DFT results

Within DFT (PBEsol), v<sub>Co</sub><sup>×</sup> in Co<sub>3</sub>Cu<sub>3</sub>Te<sub>8</sub> [R-3m] (28-atom simulation cell) is found to have a N(E) within ~0.4 eV of E<sub>F</sub> of 0.567 states/eV per atom.
Within TASK, S<sub>2</sub>Se<sub>6</sub>TaW<sub>3</sub> [Pm] is found to have a N(E) within ~0.4 eV of E<sub>F</sub> of 0.216 states/eV per atom.
alpha-Sn [Fd-3m] was studied in vdW-DF3-opt1, where its N(E) within ~0.4 eV of E<sub>F</sub> equals 0.111 states/eV per atom.
Cu<sub>Cr</sub> in A15 Cr<sub>3</sub>Si (1 of 24 replaced) was studied in r2SCAN+SOC, where its N(E) within ~0.4 eV of E<sub>F</sub> equals 0.696 states/eV per atom.
V<sub>Se</sub><sup>×</sup> (site 3 of 4) in Se<sub>8</sub>TaTiZr<sub>2</sub> [C2/m] (24-atom simulation cell) was studied in rVV10, where its N(E) within ~0.4 eV of E<sub>F</sub> equals 0.417 states/eV per atom.
V<sub>Se</sub><sup>×</sup> in Sc<sub>2</sub>Se [P-3m1] (27-atom simulation cell) was studied in DFT (PBEsol), where its N(E) within ~0.4 eV of E<sub>F</sub> equals 1.197 states/eV per atom.
Cl<sub>Cu</sub><sup>×</sup> in Cl<sub>2</sub>Cu<sub>4</sub>La<sub>5</sub>O<sub>4</sub>P<sub>4</sub> [I4/mmm] (38-atom simulation cell) was studied in r2SCAN+SOC (remark: doubtful: the cell, or its vacuum, may be too small for this result), where its N(E) within ~0.4 eV of E<sub>F</sub> equals 0.165 states/eV per atom.
Within r2SCAN+D3(BJ), As substituting for Se (site 3 of 4) in Hf3TiSe8 [P2/m] (4.17% As) is found to have a N(E) within ~0.4 eV of E<sub>F</sub> of 0.173 states/eV per atom.
Within r2SCAN meta-GGA, In<sub>2</sub>Pd [I4/mcm] is found to have a N(E) within ~0.4 eV of E<sub>F</sub> of 0.376 states/eV per atom.
NbTa<sub>4</sub>V<sub>2</sub> [P2<sub>1</sub>/m] was studied in TASK, where its N(E) within ~0.4 eV of E<sub>F</sub> equals 1.293 states/eV per atom.
Ta4Cu3 [P6/mmm] was studied in mBEEF, where its N(E) within ~0.4 eV of E<sub>F</sub> equals 0.797 states/eV per atom.
Hf<sub>2</sub>Pt<sub>2</sub>Se<sub>3</sub>Te<sub>5</sub> [Cm] was studied in r2SCAN+rVV10, where its N(E) within ~0.4 eV of E<sub>F</sub> equals 0.178 states/eV per atom.
V<sub>N</sub><sup>×</sup> (site 4 of 7) in Al<sub>2</sub>Ga<sub>6</sub>N<sub>7</sub>P [P3m1] (48-atom simulation cell) was studied in HISS, where its N(E) within ~0.4 eV of E<sub>F</sub> equals 0.066 states/eV per atom.
Within HSEsol, Ti<sub>Zr</sub> (site 3 of 3) in C<sub>3</sub>N<sub>2</sub>Zr<sub>5</sub> [C2/m] (1 of 15 replaced) is found to have a N(E) within ~0.4 eV of E<sub>F</sub> of 0.193 states/eV per atom.
AlO<sub>3</sub>Sr [Pm-3m] was studied in DFT (PBEsol), where its N(E) within ~0.4 eV of E<sub>F</sub> equals 0.723 states/eV per atom, its Voigt–Reuss–Hill shear modulus equals 76.64 GPa, its E<sub>Hill</sub> equals 198.7 GPa, its C11 equals 282.9 GPa, its C12 equals 102.0 GPa and its C44 equals 68.57 GPa.
Within r2SCAN+SOC, Si<sub>3</sub>Sn<sub>2</sub> [Cm] (remark: doubtful: the average over energy may be far from the value at the Fermi level itself, and can even change the other way) is found to have a N(E) within ~0.4 eV of E<sub>F</sub> of 0.063 states/eV per atom.